DFT results

When the [CdCl(H<sub>2</sub>O)<sub>5</sub>]⁺(aq) → [CdCl(H<sub>2</sub>O)<sub>4</sub>]⁺(aq) step (octahedral → TBP, both in the singlet state) (reaction balanced with liquid water) is calculated with PBE0-D3(BJ)/SMD//B3LYP-D4 with no outer waters (remark: not checked against measurements), the ΔG° at 25 °C is -1.3 kJ/mol. We ran LC-ωPBE-D3(BJ)/SMD//B3LYP-D4 with no outer waters on the aqueous conversion of [Ba(C3H2O4)(H2O)6] (distorted dodecahedral, singlet, ligand bound by 2 carboxyl O) to [Ba(C3H2O4)(H2O)6] (capped square antiprismatic, singlet, ligand bound by 3 carboxyl O) (ligand, in any protonation state: malonate) (remark: not checked against measurements) and found that its ΔG° at 25 °C is 10.5 kJ/mol. When the aqueous conversion of [TiO(H3SiO4)2(H2O)2] (square pyramidal, singlet, ligand bound by 2 O, protonated at O ×6) to [Ti(H3SiO4)2(OH)2(H2O)] (trigonal bipyramidal, singlet, ligand bound by 2 O, protonated at O ×6) (balanced by liquid water; ligand, in any protonation state: silicate) is calculated with ωB97M-V/SMD//B3LYP-D4 with 12 explicit outer waters and a learned potential's vibrations (remark: not checked against measurements; unsure by about 10 kJ/mol), the ΔG° at 25 °C is 9.0 kJ/mol. We ran ωB97M-V/SMD//B3LYP-D4 with no outer waters on the aqueous conversion of [CdF2(H2O)4] (distorted octahedral, singlet) to [CdF2(H2O)2] (tetrahedral, singlet) (reaction balanced with liquid water) (remark: not checked against measurements) and found that its ΔG° at 25 °C is 0.8 kJ/mol. We ran r2SCAN-D4/SMD//B3LYP-D4 with no outer waters on the aqueous conversion of [As(C2O4)(OH)] (trigonal pyramidal, singlet, ligand bound by 2 carboxyl O) to [As(C2HO4)(OH)2] (trigonal pyramidal, singlet, ligand bound by 1 carboxyl O, protonated at carboxyl O) (balanced by liquid water; ligand, in any protonation state: oxalate) (remark: not checked against measurements) and found that its ΔG° at 25 °C is 7.3 kJ/mol. When the [MgCl(H<sub>2</sub>O)<sub>5</sub>]⁺(aq) → [MgCl(H<sub>2</sub>O)<sub>4</sub>]⁺(aq) step (octahedral → TBP, both in the singlet state) (reaction balanced with liquid water) is calculated with ωB97M-V/SMD//B3LYP-D4 with no outer waters (remark: not checked against measurements), the ΔG° at 25 °C is 13.9 kJ/mol. We ran LC-ωPBE-D3(BJ)/SMD//B3LYP-D4 with no outer waters on the aqueous conversion of [MoO2(H3SiO4)2(OH)]⁻ (trigonal bipyramidal, singlet, ligand bound by 2 O, protonated at O ×6) to [MoO2(H2SiO4)(H3SiO4)]⁻ (trigonal bipyramidal, singlet, ligand bound by 3 O, protonated at O ×5) (balanced by liquid water; ligand, in any protonation state: silicate) (remark: not checked against measurements) and found that its ΔG° at 25 °C is -6.0 kJ/mol. We ran r2SCAN-D4/SMD//B3LYP-D4 with no outer waters on the aqueous conversion of [Cu(H3SiO4)(H2O)] (linear, singlet, ligand bound by 1 O, protonated at O ×3) to [Cu(H3SiO4)(H2O)2] (T-shaped, singlet, ligand bound by 1 OH, protonated at O ×2 and coordinated O) (balanced by liquid water; ligand, in any protonation state: silicate) (remark: not checked against measurements) and found that its ΔG° at 25 °C is 31.2 kJ/mol. When the aqueous conversion of [Cu(CH2N5)(OH)(H2O)3] (square pyramidal, doublet, ligand bound by 1 ring N) to [Cu(CH2N5)(OH)(H2O)2] (square planar, doublet, ligand bound by 1 ring N) (balanced by liquid water; ligand, in any protonation state: 5-aminotetrazolate) is calculated with r2SCAN-D4/SMD//B3LYP-D4 with no outer waters (remark: not checked against measurements), the ΔG° at 25 °C is 2.5 kJ/mol. We ran ωB97M-V/SMD//B3LYP-D4 with no outer waters on the aqueous conversion of [Ru(OH)5(H2O)]⁻ (octahedral, triplet) to [Ru(OH)5]⁻ (trigonal bipyramidal, singlet) (reaction balanced with liquid water) (remark: not checked against measurements) and found that its ΔG° at 25 °C is 14.1 kJ/mol. When the aqueous conversion of [ZrF3(OH)(H2O)4] (dodecahedral, singlet) to [ZrF3(OH)(H2O)2] (octahedral, singlet) (reaction balanced with liquid water) is calculated with r2SCAN-D4/SMD//B3LYP-D4 with no outer waters (remark: not checked against measurements), the ΔG° at 25 °C is -24.2 kJ/mol. When the aqueous conversion of [RuF2(OH)2(H2O)2]⁻ (octahedral, doublet) to [RuF2(OH)2]⁻ (square planar, quartet) (reaction balanced with liquid water) is calculated with ωB97M-V/SMD//B3LYP-D4 with no outer waters (remark: not checked against measurements), the ΔG° at 25 °C is 4.4 kJ/mol.